Calculated properties

| crystal | case | theory | remark | result |
|---|---|---|---|---|
| mixed H/F-terminated Ge(111), made from the one-H-per-top-Ge-atom surface by replacing 4.8 H per nm² with F | removal of one surface atom as GeF4(g), lateral cell area of 1.25 nm² | RPBE//r²SCAN+rVV10 | not checked against measurements; an upper bound | minimum removal energy over the sites sampled, any ligands coming from the surface 2.93 eV |
| ZnF₂ surface with (110) orientation | reaction Zn(PMe3)* + PMe3(g) → Zn(PMe3)2* at a top Zn atom (originally bonded to 5 F), lateral cell area of 1.65 nm² | rev-vdW-DF2//r²SCAN+rVV10 | not checked against measurements; a state may be metastable | energy change on ligand uptake -0.06 eV |
| a P vacancy with added F near the interface of pseudomorphic In0.5Ga0.5As on InP(001) | 2.3 Å into the InP from interface 1 | HSE06 hybrid DFT | one site in one model; includes a wider rearrangement of the stack; its depth differs with its charge; not checked against measurements | E_bind of F (isolated-atom reference, positive = stable against loss of the atom), same charge -1 with and without the atom 4.28 eV |
| aqueous half-reaction [TiF₄(H₂O)₂] + e⁻ ⇌ [TiF₄(H₂O)₂]⁻ | - | ωB97M-V/SMD//B3LYP-D4 with no outer waters and a literature proton hydration energy | this method missed its lab check; the method's mean absolute error on like measurements is 0.49 V | E° vs SHE -0.33 V |